Simulation summary

Calculations on the (131) surface of FeIr5 in Cmmm with DFT-r2SCAN yield an E_vac − E_F of 5.34 eV.
With DFT-PBEsol, we obtain for the (110) surface of Ta2OsSi in P42/n an E_vac − E_F of 4.25 eV.
With DFT-r2SCAN, we obtain for the (013) surface of HfFeP in Pnma an E_vac − E_F of 3.88 eV.
Calculations on the (100) surface of SrHgSn in F-43m with r²SCAN+rVV10 yield an E_vac − E_F of 3.28 eV.
With DFT-r2SCAN, we obtain for the (031) surface of low-temperature Mn4Al11 an E_vac − E_F of 4.16 eV.
With DFT-r2SCAN, we obtain for the (01-18) surface of Zr2Nb4Fe7 in R-3m an E_vac − E_F of 3.66 eV.
Calculations on the (20-21) surface of MnCo3 in P63/mmc with DFT-r2SCAN yield an E_vac − E_F of 4.54 eV.
Calculations on the (0001) surface of Mn2Co3 in R-3m with DFT-r2SCAN yield an E_vac − E_F of 3.71 eV.